We ran PBE+D4 on the (100) surface of CsAg3S2 in C2/m, No. 12 (14.6 Å film) (remark: doubtful: it includes the strain energy of another functional's geometry) and found that its surface energy is 0.64 J/m^2.
We ran PET-OMat-S+D3(BJ) (machine-learned potential) on the (110) surface of anatase titanium dioxide (6.7 Å film) and found that its surface energy is 1.56 J/m^2. Measurements on TiO2 (anatase, I41/amd) find a mean surface energy of 0.7 J/m².
We ran MACE-MPA-0 (machine-learned potential) on the (100) surface of NbIrSi in Pnma, No. 62 (12.8 Å film) and found that its surface energy is 2.93 J/m^2.
We ran PET-OMat-S (machine-learned potential) on the (0001) surface of aluminum sulfide in R-3c, No. 167 (5.4 Å film) and found that its surface energy is 0.36 J/m^2.
When the (001) surface of hafnium diselenide in P21/c, No. 14 (6.6 Å film) is calculated with GGA-PBEsol (remark: doubtful: it includes the strain energy of another functional's geometry), the surface energy is 0.36 J/m^2.
When the (001) surface of InScO3 in C2/m, No. 12 (19.7 Å film) is calculated with GGA-PBEsol, the surface energy is 0.82 J/m^2.
When the (11-20) surface of yttrium orthoaluminate in R-3c, No. 167 (5.3 Å film) is calculated with GGA-PBEsol (remark: doubtful: it includes the strain energy of another functional's geometry), the surface energy is 1.49 J/m^2.
When the (100) surface of Ag2NiSn in Pmn21 (6.8 Å film) is calculated with SevenNet-l3i5 (machine-learned potential), the surface energy is 0.78 J/m^2.
When the (100) surface of ZrTiSi2 in Pmn21, No. 31 (7.4 Å film) is calculated with SevenNet-l3i5 (machine-learned potential), the surface energy is 1.81 J/m^2.
When the (10-10) surface of wurtzite InAs in P63mc (14.9 Å film) is calculated with GGA-PBE (remark: doubtful: it includes the strain energy of another functional's geometry), the surface energy is 0.38 J/m^2. Experiment gives InAs (F-43m) a surface energy of 0.43 J/m² (single crystal, (110) face, indentation).
We ran GGA-PBEsol on the (001) surface of TaB in Fm-3m (9.2 Å film) (remark: doubtful: it includes the strain energy of another functional's geometry) and found that its surface energy is 2.41 J/m^2.
When the (10-10) surface of ScGaN2 in R-3m, No. 166 (4.5 Å film) is calculated with optB88-vdW (remark: doubtful: it includes the strain energy of another functional's geometry), the surface energy is 2.43 J/m^2.
We ran PBE+D3 on the (11-20) surface of Cu2SnBi in P-6m2, No. 187 (8.5 Å film) (remark: doubtful: it includes the strain energy of another functional's geometry) and found that its surface energy is 0.98 J/m^2.
When the (11-20) surface of Si5C in P3m1, No. 156 (3.6 Å film) is calculated with GGA-PBE, the surface energy is 0.68 J/m^2.
When the (10-10) surface of MgZnO2 in R-3m, No. 166 (3.5 Å film) is calculated with MACE-MPA-0+D3(BJ) (machine-learned potential), the surface energy is 1.81 J/m^2.
When the (11-20) surface of MgSiN2 in P3m1 (7.8 Å film) is calculated with GGA-PBE, the surface energy is 0.88 J/m^2.